rev-vdW-DF2 predicts that O2 adsorbed on Ru(0001) precovered with 2.9 tmm per nm² (1.02 nm² cell, tmm: trimethylenemethane) (remark: an adsorbed state may be short-lived) has a shortest bond from adsorbate O to surface Ru of 2.00 Å and a O-O bond length within the adsorbate of 1.48 Å.